Calculated properties

When the (010) surface plane of LaN2 [C2/c] (4.1 Å thick layer) is calculated with r²SCAN+SOC, the computed bandgap is 0.00 eV.
When Ta4NiPt3Si4 [P-43m] is calculated with r²SCAN (remark: doubtful: the cell and its end members may not have kept one structure), the excess enthalpy over a mechanical mixture of F-43m TaPtSi and F-43m TaNiSi is -27.66 meV atom⁻¹.
When GaAl4As2Sb3 [I-4m2] is calculated with r²SCAN+SOC (remark: doubtful: it includes the strain energy of another functional's geometry), the enthalpy of formation is -0.34 eV atom⁻¹.
When the (11-20) surface plane of Sr2LaRh [R3m] (10.4 Å thick layer) is calculated with N12, the workfunction is 2.26 eV.